DFT results

compound, symmetry, case, method, remark, result
rhombohedral Sr3La3ScSe8, "R-3m, no. 166", "neutral selenium monovacancy (V_Se) (6-fold site), 30-atom cell", WC, -, density of states within about 0.4 eV of the Fermi level 0.424 states/eV per atom
trigonal Hf3TiC2S2, "P3m1, no. 156", "boron atom occupying a carbon lattice site (B_C) (next to 3 Hf and 3 Ti), 1 in 8", GGA-PBEsol, -, density of states within about 0.4 eV of the Fermi level 0.218 states/eV per atom
tetragonal Zr4CoNi, "I422, no. 97", "neutral nickel monovacancy (V_Ni), 24-atom cell", HSE12s, -, density of states within about 0.4 eV of the Fermi level 0.918 states/eV per atom
orthorhombic TaWMo2Se8, "Imm2, no. 44", -, DFT-LDA, -, density of states within about 0.4 eV of the Fermi level 0.289 states/eV per atom
trigonal MgScSe2, "P-3m1, no. 164", "sulfur atom occupying a selenium lattice site (S_Se) (next to 3 Mg and 3 Sc), 1 in 18", DFT-LDA, -, density of states within about 0.4 eV of the Fermi level 0.382 states/eV per atom
Ba3Pt7Ga2, C2/m, -, rev-vdW-DF2, -, density of states within about 0.4 eV of the Fermi level 0.391 states/eV per atom
tetragonal LaY2InO, "P4/mmm, no. 123", -, r²SCAN, -, density of states within about 0.4 eV of the Fermi level 0.659 states/eV per atom
trigonal Pd6S, "P-31c, no. 163", -, GGA-PBEsol, -, density of states within about 0.4 eV of the Fermi level 0.655 states/eV per atom
Fe6CoPt, I4/mmm, "Ag substituting for Pt, 1 in 4", GGA-PBEsol, -, density of states within about 0.4 eV of the Fermi level 0.762 states/eV per atom; spin polarisation near the Fermi level -31.42 %; net spin moment of the cell 71.42 μB; largest spin moment on one atom 2.742 μB
HfTi4Te10, P-3m1, "neutral Ti vacancy (site 1 of 2), 45-atom cell", optB88-vdW, -, density of states within about 0.4 eV of the Fermi level 0.542 states/eV per atom
tetragonal Y8Sn5Bi, "I-4, no. 82", -, r²SCAN, -, density of states within about 0.4 eV of the Fermi level 0.653 states/eV per atom
Ti2CuAl3, P3m1, "Pb substituting for Al (site 2 of 3), 8.33% Pb", GGA-PBEsol, -, density of states within about 0.4 eV of the Fermi level 0.750 states/eV per atom
orthorhombic Fe5Ni3B4, "Amm2, no. 38", "neutral iron monovacancy (V_Fe) (site 1 of 4), 36-atom cell", HSE, -, density of states within about 0.4 eV of the Fermi level 0.281 states/eV per atom; spin polarisation near the Fermi level -23.34 %; net spin moment of the cell 40.04 μB; largest spin moment on one atom 3.110 μB
L12 MnNi3, "Pm-3m, no. 221", "vanadium atom occupying a manganese lattice site, 1 in 8", r²SCAN+rVV10, doubtful, density of states within about 0.4 eV of the Fermi level 0.607 states/eV per atom; spin polarisation near the Fermi level -21.70 %; net spin moment of the cell 38.86 μB; largest spin moment on one atom 3.673 μB
B11 TiAu, "P4/nmm, no. 129", "bismuth atom occupying a gold lattice site (Bi_Au), 12.5% Bi", HSE, -, density of states within about 0.4 eV of the Fermi level 0.396 states/eV per atom
trigonal Hf2Nb4CN5, "P3m1, no. 156", -, r²SCAN, -, density of states within about 0.4 eV of the Fermi level 0.299 states/eV per atom